Computed values

Crystal	Case	Method	Remark	Result
non-crystalline In2O3	O atom (bonded to 3 In; 3.33 Å from the defect) at an O vacancy holding one H (charge +1; as H on metal; the missing O was bonded to 4 In; nearest metals In at 2.0 Å, In at 2.5 Å, In at 2.6 Å, In at 3.0 Å and In at 3.7 Å)	LAK on r2SCAN geometries	such values missed their lab check; a learned potential made the glass	¹⁷O quadrupolar coupling constant C_Q 5.39 MHz
amorphous In-Ga mixed oxide with a molar In-to-Ga ratio of 3:1	O atom (bonded to 2 In and 1 Ga; 3.54 Å from the defect) at interstitial H (charge +1; as a hydroxyl; nearest metals In at 2.6 Å, In at 2.7 Å, In at 2.8 Å, In at 2.9 Å and In at 3.0 Å)	r2SCAN	such values missed their lab check; a learned potential made the glass; includes a lasting rearrangement of the glass	¹⁷O quadrupolar coupling constant C_Q 5.26 MHz; asymmetry parameter of the nuclear quadrupole interaction 0.38
a-In–Ga–Zn–O with cation ratio In:Ga:Zn = 2:1:1	O atom (bonded to 1 In and 2 Ga; to 2 In and 2 Ga without the defect; 2.23 Å from the defect) at an O vacancy (charge +2; the missing O was bonded to 2 Ga and 1 Zn; nearest metals Zn at 2.0 Å, Ga at 2.2 Å, Ga at 2.3 Å, Ga at 2.5 Å and Ga at 3.3 Å)	HSE06 on r2SCAN geometries	such values missed their lab check; a learned potential made the glass	¹⁷O quadrupolar coupling constant C_Q 4.78 MHz
amorphous InGaZnO4	O atom (bonded to 1 Ga and 3 Zn; 3.32 Å from the defect) at an O vacancy holding one H (charge +1; as H on metal; the missing O was bonded to 3 In and 1 Zn; nearest metals In at 2.1 Å, In at 2.3 Å, In at 2.4 Å, Zn at 2.4 Å and Zn at 3.0 Å)	LAK on r2SCAN geometries	such values missed their lab check; a learned potential made the glass	¹⁷O quadrupolar coupling constant C_Q -2.22 MHz
a-In–Ga–Zn–O with cation ratio In:Ga:Zn = 5:1:6	O atom (bonded to 1 In and 3 Zn; 2.99 Å from the defect) at an O vacancy (charge 0; the missing O was bonded to 2 In and 2 Zn; nearest metals Zn at 2.1 Å, In at 2.3 Å, Zn at 2.3 Å, In at 2.5 Å and Zn at 2.9 Å)	LAK on r2SCAN geometries	such values missed their lab check; a learned potential made the glass; it may ionize in a larger cell; the sign means little, as η is near 1	¹⁷O quadrupolar coupling constant C_Q -2.20 MHz
amorphous In-Ga-Zn oxide (In:Ga:Zn = 1:2:1)	O atom (bonded to 1 In and 2 Ga at 1.86 to 2.19 Å), defect-free, quenched sample 1	r2SCAN with semicore states	such values missed their lab check; a learned potential made the glass	¹⁷O quadrupolar coupling constant C_Q 4.79 MHz
amorphous In-Zn mixed oxide with a molar In-to-Zn ratio of 5:1	O atom (bonded to 2 In and 2 Zn; 3.62 Å from the defect) at interstitial H (charge +1; as a hydroxyl; nearest metals In at 2.4 Å, Zn at 2.5 Å, In at 2.6 Å, Zn at 2.9 Å and In at 3.2 Å)	LAK on r2SCAN geometries	such values missed their lab check; a learned potential made the glass	¹⁷O quadrupolar coupling constant C_Q 1.29 MHz
a-In–Ga–Zn–O with cation ratio In:Ga:Zn = 1:3:2	O atom (bonded to 1 In, 1 Ga and 1 Zn at 1.92 to 2.05 Å), non-defective cell, melt-quench realization 7	HSE06 on r2SCAN geometries	such values missed their lab check; a learned potential made the glass	¹⁷O quadrupolar coupling constant C_Q -4.17 MHz
a-In–Ga–Zn–O with cation ratio In:Ga:Zn = 3:1:1	O atom (bonded to 2 In and 1 Ga; 2.71 Å from the defect) at interstitial H (charge -1; as H on metal; nearest metals In at 1.7 Å, In at 2.1 Å, In at 3.1 Å, In at 3.5 Å and Ga at 4.0 Å)	r2SCAN	such values missed their lab check; a learned potential made the glass; usually not the lowest form at this charge; includes a lasting rearrangement of the glass	¹⁷O quadrupolar coupling constant C_Q 5.95 MHz; asymmetry parameter of the nuclear quadrupole interaction 0.41
amorphous In-Zn mixed oxide with a molar In-to-Zn ratio of 1:2	O atom (bonded to 2 In and 1 Zn; 3.66 Å from the defect) at an O vacancy holding two H (charge 0; as two H on metals; the missing O was bonded to 4 In; nearest metals In at 2.3 Å, In at 2.6 Å, In at 2.6 Å, In at 2.8 Å and Zn at 3.0 Å)	LAK on r2SCAN geometries	such values missed their lab check; a learned potential made the glass	¹⁷O quadrupolar coupling constant C_Q 3.26 MHz
a-In–Ga–Zn–O with cation ratio In:Ga:Zn = 3:1:2	O atom (bonded to 3 In and 1 Ga at 1.94 to 2.29 Å), non-defective cell, melt-quench realization 6	LAK on r2SCAN geometries	such values missed their lab check; a learned potential made the glass	¹⁷O quadrupolar coupling constant C_Q 2.10 MHz
a-In–Ga–Zn–O with cation ratio In:Ga:Zn = 2:1:3	O atom (bonded to 3 In and 1 Zn at 2.09 to 2.39 Å), non-defective cell, melt-quench realization 2	r2SCAN with semicore states	such values missed their lab check; a learned potential made the glass	¹⁷O quadrupolar coupling constant C_Q -3.46 MHz